Simulation summary

Within scalar-relativistic ωB97M-V, an isolated pair of neutral Mn and Y atoms (lowest electronic state found, head-on collision, by centre-of-mass energy) (remark: not checked against measurements) is found to have a turning-point distance for a collision energy of 1000 eV of 0.582 angstrom and a turning-point distance for a collision energy of 3000 eV of 0.4027 angstrom.

A surface Al atom (bonded to 6 Ni and 3 Al, and to O of the adsorbate; 0.1 Å above the adsorbate-free surface's top heavy atom) beside intact adsorbed COS on bare NiAl(110) (coverage 1.08 per nm²) was studied in r2SCAN on r2SCAN+rVV10 geometries (remark: at best metastable, as a reacted form is lower), where its Al Bader charge (ground state) equals 1.90 e and its QTAIM charge of Al in the presence of the core hole, including the hole's charge equals 0.66 e.

Al on Sn's site in rutile SnO2 (space group P42/mnm) (charge +1, spin 1, about C1 symmetry, nucleus: Sn with 6 O at 2.02 to 2.24 Å, 2.24 Å from the atom with the most spin) was studied in r2SCAN on HSE06 geometries (remark: the isotropic part lacks core polarization), where its isotropic ¹¹⁹Sn hyperfine coupling constant A_iso equals 55.8 MHz and its axial component b of the tin-119 hyperfine tensor (A∥ = A_iso + 2b) equals 2.81 MHz.

Within r2SCAN+rVV10, wurtzite AlN with 12.5% Zn on the cation sublattice compensated by V_N on 4.17% of N sites (stress-free, one quasi-random Al42Zn6N46 cell, lowest unconstrained path found for polarization reversal in 48 formula units) is found to have a VTS per cation of 21.70 Å^3, a c/a ratio in the transition-state geometry of 1.618 and a calculated band gap Eg (at the transition state) of 1.3 eV.

The etch step (*O)SiF3 + H2O(g) → *OH + SiF3(OH)(g) (H2O breaking the last Si-O back bond; once the site has reacted with 2 HF) on amorphous SiO₂ slab with an areal density of 4.1 OH per nm² (at a site where one Si atom starts bonded to F at 1.57, F at 1.57, F at 1.57, O at 1.59 Å, 1.45 nm² cell) was studied in ωB97M-V//r2SCAN+rVV10 with a CCSD(T) cluster correction (remark: not checked against measurements; one patch of a glass that a learned potential made; one site of one small amorphous model; the surface is metastable, as it has a lower form), where its adsorption energy E_ads prior to reaction, with negative values for exothermic adsorption equals -0.79 eV, its energy of reaction between the separated reactants and the separated products equals 0.33 eV, its reaction energy from the separated reactants to the adsorbed products, before desorption equals -0.29 eV and its ΔE_des of the gaseous product equals 0.62 eV.

the dissociation of adsorbed SiFCH3 into adsorbed SiCH3 and F on the Co/Si-terminated CoSi(100) surface was studied in harmonic transition-state theory on r2SCAN+rVV10//rev-vdW-DF2 (remark: the same calculation in rev-vdW-DF2 missed its lab check on barriers; the slab's lower magnetic state isn't used), where its log10 of the rate constant of the forward reaction in s⁻¹ at 200 °C equals 7.6, its log10 of the rate constant of the forward reaction in s⁻¹ at 300 °C equals 8.3, its log10 of the rate constant of the forward reaction in s⁻¹ at 400 °C equals 8.8 and its log10 kb (s⁻¹ per site, unit coverages) at 300 °C equals 10.1.

Rh(C2H4)2Cp adsorbed on Rh(211) was studied in r2SCAN+rVV10//rev-vdW-DF2 (remark: the same calculation in rev-vdW-DF2 missed its lab check on binding energies; some starts fell apart, so it may be short-lived; the slab's lower magnetic state isn't used), where its G_ads (harmonic), 10 Pa, 200 °C equals -2.09 eV, its G_ads (harmonic), 10 Pa, 300 °C equals -1.78 eV and its G_ads (harmonic), 10 Pa, 400 °C equals -1.48 eV.

SiHCl₂(a) → SiHCl(a) + Cl(a) on the W(110) facet was studied in rev-vdW-DF2 (remark: this method missed its lab check; the saddle is mainly another motion than the bond's breaking), where its intrinsic activation energy of the surface step, from the adsorbed reactant equals 0.02 eV.

Within rev-vdW-DF2, Mo_2 on bare Si(100)-p(2×2) with tilted (buckled) dimers (unreacted with the surface) (remark: the same calculation in r2SCAN+rVV10 missed its lab check; may include a change of the surface itself; an atom lies within the surface; rests on an intact structure that is metastable against reacting with the surface) is found to have an energy of the heaped or upright form less the flat-lying form of 1.02 eV.

Within PBEsol ΔSCF on r2SCAN+rVV10 geometries, a surface Hf atom (bonded to 6 O, and to N of the adsorbate; 3.8 Å below the adsorbate-free surface's top heavy atom) beside intact adsorbed benzotriazole on a-HfO₂ functionalized with OH at 6.7 groups/nm² (coverage 0.84 per nm²) (remark: its lab check passed, but had no case like this; one small patch, and a learned potential made the glass; its calibration, in a metal, may not carry over; less sure for a transition metal in a compound) is found to have a binding energy Eb of the hafnium 4f7/2 level with respect to the vacuum level of the surface without adsorbates (calibrated to one measured line) of 19.94 eV.

gaseous ReCl (name: rhenium monochloride) was studied in ωB97X-D3(BJ) (remark: a ground state's spin is unsure), where its charge on the Re atom from Hirshfeld population analysis (HPA) equals 0.15 e, its charge on the Cl atom from Hirshfeld population analysis (HPA) equals -0.15 e, its Re Hirshfeld spin population equals 3.81 and its Cl Hirshfeld spin population equals 0.19.

An In atom (with a share of the trapped electrons; neighbours O at 2.12, 2.18, 2.26 and 2.31 Å; nearest metal In at 2.84 Å; 2.08 Å from the defect) at an O vacancy (charge 0; the missing O was bonded to 2 In, 1 Ga and 1 Zn; nearest metals In at 2.0 Å, In at 2.1 Å, Ga at 2.4 Å, Zn at 2.4 Å and In at 3.2 Å) in amorphous InGaZnO₄ (a-InGaZnO₄) was studied in HSE06 ΔSCF on r2SCAN geometries (remark: not checked against measurements; a learned potential made the glass), where its ΔEB(In 3d) with respect to the pristine-film In average equals -0.49 eV.